Simulation summary

Crystal, Space group, System, Functional, Remark, Result, observed
MgNb₂O₆, #12, -, PBEsol+DMFT, -, largest persistent d-electron local moment in the paramagnet 0.020 μB; highest instantaneous on-site magnetic moment of the d electrons 1.370 μB, -
SnGe₉, #44, -, HSE06, -, volume 24.1 Å^3/atom, -
MgLa₃Y₂, #123, -0.75% uniaxial strain along [110], optB88-vdW, -, volume 33.0 Å^3/atom, -
Co₂WSi₂, #69, -, r²SCAN+rVV10, -, DOS within ~0.4 eV of E_F 0.642 states/eV per atom, -
InCdGaF₆, #149, -, PET-MAD-S 1.6 (machine-learned potential), -, formation energy per atom -2.52 eV per atom, -
Sc₂LiGa₃, #156, -, r2SCAN, -, lowest q = 0 optical phonon frequency ν_opt (minus sign if imaginary) 123.5 cm⁻¹, -
TiNiGe, #189, -, r2SCAN, -, volumetric mass density 7.240 g/cm³; mean nearest-neighbor separation 2.459 angstrom; cell parameter a 6.207 angstrom; c lattice constant 3.696 angstrom; average nearest-neighbor distance around Ni (CN = 4) 2.392 angstrom, "TiNiGe (NiTiSi type, Pnma): density 7.11 g/cm³ (293 K, X-ray density, X-ray diffraction)"
Y₂AuPd, #225, -, PET-MAD-S 1.6 (machine-learned potential), -, lowest q = 0 optical phonon frequency ν_opt (minus sign if imaginary) 55.32 cm⁻¹, -
V₈Rh, #139, +2.4% uniaxial strain along [001], HSE06, -, volume 13.1 Å^3/atom, -
RbNaTeCl₆, #149, -1.2% uniaxial strain along [1-100], r²SCAN+D3(BJ), -, "mean electronic dielectric constant ε_∞ 2.846; n_avg (long-wavelength limit, mean over directions) 1.687", -
Ga₄Se₃S, #8, -, rVV10, -, lowest q = 0 optical phonon frequency ν_opt (minus sign if imaginary) 57.47 cm⁻¹, -
SrCaSb2O4Cl2, Amm2, -, HISS+SOC, without LO-TO splitting, top zone-centre optical mode 652 cm⁻¹, -